Computed values

Q: What does RPBE//rev-vdW-DF2 give for the reaction TaH(NH2)Cp2* → TaHCp2(NH)* + H* on N-terminated ε-TaN(10-11) (remark: this method puts whole depositions too far uphill; an adsorbate's ring lies on the surface, and has nearly left its metal)?
A: The reaction energy (each species adsorbed separately) is -1.44 eV.

Task: estimate the r2SCAN+rVV10//rev-vdW-DF2 result for the decomposition of AlI* to Al* and I* on the (110) surface of CoAl, Al/Co-terminated and precovered with 6.6 O per nm² (surface cell area 0.91 nm²) (remark: this method puts whole depositions too far uphill; the energy of spin polarization is rev-vdW-DF2's; the slab's lower magnetic state isn't used).
Answer: reaction energy (each species adsorbed separately) 0.37 eV

Q: What does r2SCAN+rVV10 give for the etch step (*NH)(*O)Si(OH)2 + H2O(g) → (*O)Si(OH)3 + *NH2 (H2O breaking the Si-N back bond, with a neighbouring group of the surface as the proton's relay; once the site has reacted with 1 H2O) on non-crystalline Si2N2O with functional groups at areal densities of 1.7 nm⁻² (NH2), 3.4 nm⁻² (OH) and 3.4 nm⁻² (NH) (Si site, reactant r(Si-O) = 1.62, 1.63, 1.66 Å and r(Si-N) = 1.71 Å, rupture of the 1.71 Å bond, A_cell = 1.18 nm²) (remark: not checked against measurements; its edge-sharing tetrahedra may be unusually reactive; one patch of a glass that a learned potential made; one site of one small amorphous model; the surface is metastable, as it has a lower form)?
A: The reaction energy (from the separated reactants to the product) is 0.86 eV.

Q: What does RPBE//rev-vdW-DF2 give for the reaction Al(N(CH3)2)(iPr-amd)* → Al(N(CH3)2)* + iPr-amd* on Al/Cu-terminated θ-CuAl2(101) (iPr-amd: N,N'-diisopropylacetamidinate) (remark: this method puts whole depositions too far uphill)?
A: The reaction energy (each species adsorbed separately) is 0.91 eV.